Ge1 Sb3 Zr5 (space group P6₃/mcm, #193) by r²SCAN -> single-crystal elastic constant C11 224 GPa, single-crystal elastic constant C12 81.3 GPa, single-crystal elastic constant C13 65.9 GPa, single-crystal elastic constant C33 218 GPa, single-crystal elastic constant C44 65.4 GPa